Simulation summary

## hexagonal perovskite Ba5Ta4O15, sulfur substituting for oxygen (S_O) (site 1 of 3), 1/15 substitution
r²SCAN+D3(BJ) results
substitution energy: 3.75 eV

## CdHg2Zn2Se5 (I-4m2), (100) surface, 6.3 Å film
HISS results
calculated band gap: 2.18 eV

## orthorhombic Ta2VRu5 (No. 55)
DFT (r2SCAN) results
density of states within about 0.4 eV of the Fermi level: 0.495 states/eV per atom

## hexagonal Zr3Rh2AuAl3(10-10) surface (No. 189), 18.8-Å-thick slab
hybrid DFT (HSE06) results
work function: 3.84 eV

## monoclinic SrPt3P (No. 6), neutral antisite strontium on the platinum sublattice (Sr_Pt) (12-fold site), relative to the pure elements, supercell of 30 atoms
r²SCAN+rVV10 results
defect formation energy: 0.68 eV

## monoclinic Hf3Zr2S6Te4 (No. 8), two-dimensional (2D) nanosheet, 1 layer thick
rev-vdW-DF2 results
remark: doubtful: it includes the strain energy of another functional's geometry
energy of formation: -1.32 eV per atom

## HfTiBr6 (P-31m), neutral Hf interstitial, 24-atom cell, from the pure elements
MACE-MPA-0 (machine-learned potential) results
remark: doubtful: it includes the strain energy of another functional's geometry
defect formation energy: 1.93 eV

## orthorhombic K3H2F (No. 71)
PET-MAD-S 1.6 (machine-learned potential) results
shear modulus (Hill average): 13.96 GPa
Young's modulus (Hill average): 33.86 GPa
Poisson's ratio (Hill average): 0.213
longitudinal speed of sound in a polycrystal: 4.563 km/s
transverse speed of sound in a polycrystal: 2.756 km/s
elastic Debye temperature: 329.7 K

## tetragonal ThFe2Ge2(101) surface (No. 139), 3.8-Å-thick slab
HSE03 results
net moment: 0.98 μB per atom

## orthorhombic Hf2Nb2CN2(100) surface (No. 44), 11.0-Å-thick slab
r²SCAN+SOC results
calculated band gap: 0.00 eV

## tetragonal CaLaYAg(110) surface (No. 99), 7.7-Å-thick slab
optB88-vdW results
calculated band gap: 0.00 eV

## Li3CeSb2 (P-3m1), (10-10) surface, 7.9 Å film
DFT (r2SCAN) results
surface energy: 0.95 J/m²

## orthorhombic La2Pt5Zn5 (No. 47), iron substituting for platinum (Fe_Pt) (next to 6 Zn), 1/10 substitution
PBEsol+DMFT results
largest lasting moment of a d shell in the paramagnet: 2.499 μB
largest instantaneous moment of a d shell: 2.670 μB

## AgTlSnF6 (P312), neutral Tl interstitial, 27-atom cell
DFT (LDA) results
net spin moment of the cell: 1 μB
largest spin moment on one atom: 0.147 μB

## orthorhombic Sc3NiC4 (No. 71)
DFT-PBEsol results
density of states within about 0.4 eV of the Fermi level: 0.316 states/eV per atom

## tetragonal TiCu8 (No. 139)
PET-OMAD-S (machine-learned potential) results
lowest optical phonon at the zone centre (negative if imaginary): 135.2 cm⁻¹